Simulation summary

PBEsol+DMFT gives Sr substituting for Ba (site 2 of 2) in Ba3Fe2AlO9 in P-3m1 (1 in 9) a maximum PM-phase persistent d-shell moment of 4.515 μ_B and a largest instantaneous d-shell magnetic moment of 4.565 μ_B.
PBEsol+DMFT gives the S_Mo[0] defect (next to 4 S and 2 Se) in MoVS2Se2 in Pm, #6 (cell size N_atoms = 24) a maximum PM-phase persistent d-shell moment of 0.544 μ_B and a largest instantaneous d-shell magnetic moment of 1.860 μ_B.
PBEsol+DMFT gives Co2PdSi2 in P4/mbm, #127 a maximum PM-phase persistent d-shell moment of 0.131 μ_B, a largest instantaneous d-shell magnetic moment of 1.326 μ_B and a quasiparticle mass enhancement of 1.280.
PBEsol+DMFT gives Ni4Pt4Cu in I4/mmm, #139 a maximum PM-phase persistent d-shell moment of 0.396 μ_B, a largest instantaneous d-shell magnetic moment of 1.052 μ_B and a quasiparticle mass enhancement of 1.857.
PBEsol+DMFT gives the (100) surface of Fe2CoPt in I-4m2 (3.6 Å film) a maximum PM-phase persistent d-shell moment of 2.781 μ_B and a largest instantaneous d-shell magnetic moment of 2.923 μ_B.
PBEsol+DMFT gives VTaO4 in I-4m2, #119 a maximum PM-phase persistent d-shell moment of 1.943 μ_B and a largest instantaneous d-shell magnetic moment of 2.156 μ_B.
PBEsol+DMFT predicts that the V_Te[0] defect in Fe3GeTe2 in P63/mmc, #194 (cell size N_atoms = 36) has a maximum PM-phase persistent d-shell moment of 2.189 μ_B and a largest instantaneous d-shell magnetic moment of 2.524 μ_B.
PBEsol+DMFT predicts that Mn2Ga in I4/mmm, #139 has a maximum PM-phase persistent d-shell moment of 0.558 μ_B, a largest instantaneous d-shell magnetic moment of 2.091 μ_B and a quasiparticle mass enhancement of 1.662.
PBEsol+DMFT predicts that the V_Mg[0] defect in LiMgFeO3 in C2, #5 (cell size N_atoms = 36) has a maximum PM-phase persistent d-shell moment of 4.702 μ_B and a largest instantaneous d-shell magnetic moment of 4.728 μ_B.
PBEsol+DMFT gives the (110) surface of Sc2NiIn in P4/mmm (4.5 Å film) a maximum PM-phase persistent d-shell moment of 0.015 μ_B, a largest instantaneous d-shell magnetic moment of 1.021 μ_B and a quasiparticle mass enhancement of 1.029.
PBEsol+DMFT gives Pt3Ni2Al in Cmmm, #65 a maximum PM-phase persistent d-shell moment of 0.426 μ_B, a largest instantaneous d-shell magnetic moment of 1.056 μ_B and a quasiparticle mass enhancement of 1.895.
PBEsol+DMFT predicts that Ge substituting for Ga in D03 Fe3Ga in Fm-3m (1 in 8) has a maximum PM-phase persistent d-shell moment of 2.370 μ_B and a largest instantaneous d-shell magnetic moment of 2.642 μ_B.
PBEsol+DMFT gives the Pt_Ta defect in L12 TaCo3 (sublattice concentration 1/8) a maximum PM-phase persistent d-shell moment of 0.327 μ_B and a largest instantaneous d-shell magnetic moment of 1.481 μ_B.
PBEsol+DMFT gives TiCo2Si in Fm-3m, #225 a maximum PM-phase persistent d-shell moment of 0.455 μ_B, a largest instantaneous d-shell magnetic moment of 1.423 μ_B and a quasiparticle mass enhancement of 1.812.
PBEsol+DMFT predicts that MnAl in P4/mmm, #123 has a maximum PM-phase persistent d-shell moment of 2.272 μ_B and a largest instantaneous d-shell magnetic moment of 2.763 μ_B.
PBEsol+DMFT predicts that the (100) surface of MgNiO3 in Pnma (5.1 Å film) has a maximum PM-phase persistent d-shell moment of 0.000 μ_B and a largest instantaneous d-shell magnetic moment of 1.265 μ_B.
PBEsol+DMFT predicts that Sr3Fe3Si2NbO14 in P321 (remark: not the ground state) has a maximum PM-phase persistent d-shell moment of 4.682 μ_B and a largest instantaneous d-shell magnetic moment of 4.712 μ_B.
PBEsol+DMFT predicts that the (0001) surface of NiSn3 in P63/m (4.0 Å film) has a maximum PM-phase persistent d-shell moment of 0.082 μ_B, a largest instantaneous d-shell magnetic moment of 0.979 μ_B and a quasiparticle mass enhancement of 1.091.
PBEsol+DMFT predicts that Co5Ni2Al7 in P-1, #2 has a maximum PM-phase persistent d-shell moment of 0.281 μ_B and a largest instantaneous d-shell magnetic moment of 1.336 μ_B.
PBEsol+DMFT gives VCo2Pt in P4/mmm, #123 a maximum PM-phase persistent d-shell moment of 0.348 μ_B and a largest instantaneous d-shell magnetic moment of 1.897 μ_B.
PBEsol+DMFT predicts that Al substituting for Fe in Fe2NiB2 in P4/mbm (1 in 16) has a maximum PM-phase persistent d-shell moment of 0.927 μ_B and a largest instantaneous d-shell magnetic moment of 1.921 μ_B.
PBEsol+DMFT gives CrPS4 in C2/m a maximum PM-phase persistent d-shell moment of 3.099 μ_B and a largest instantaneous d-shell magnetic moment of 3.306 μ_B.
PBEsol+DMFT predicts that the Ti_Nb defect in NbCo7 in Fm-3m, #225 (sublattice concentration 1/4) has a maximum PM-phase persistent d-shell moment of 0.698 μ_B and a largest instantaneous d-shell magnetic moment of 1.736 μ_B.
PBEsol+DMFT predicts that the (010) surface of ZrMnGe in Pnma (5.6 Å film) has a maximum PM-phase persistent d-shell moment of 3.333 μ_B and a largest instantaneous d-shell magnetic moment of 3.520 μ_B.